At the r2SCAN+rVV10 level, one CO molecule on free-standing monolayer 1H-MoS2 with a hole of one ring (three Mo and three S columns) (chemisorbed) (remark: one such state, which may not be the lowest) shows a COM distance from the sheet midplane of 0.05 Å, an in-plane radial distance r of the center of mass from the defect center of 0.97 Å, an acute angle between the line from the molecule's O to its C and the sheet's normal of 89 degrees, a QTAIM charge of the molecule of -0.32 e, a minimum distance between C of the molecule and Mo of the sheet of 2.06 Å and a molecular O-C bond length of 1.157 Å.